{"compound": "Fe6Mn2Co", "space_group": "R-3", "method": "MS0", "remark": "doubtful: it includes the strain energy of another functional's geometry", "ΔH_mix relative to Fe2Co (P-3m1) and Fe2Mn (P-3m1) [meV/atom]": 6.367}